[OFR2] ordered Al0.5In0.5NbO4 [P2, No. 3] (remark: doubtful): harmonic mean of the directional hole effective masses = 1.778 mₑ
[DFT (r2SCAN)] ordered Hg0.25Mg0.75O [P-4m2, No. 115] (remark: doubtful): harmonic mean of the directional hole effective masses = 1.414 mₑ
[DFT (LDA)] ZnAl4As4S [R3m, No. 160]: harmonic mean of the directional hole effective masses = 0.296 mₑ
[DFT (r2SCAN)] K2NaAlF6 [Fm-3m] (remark: doubtful): harmonic mean of the directional hole effective masses = 3.601 mₑ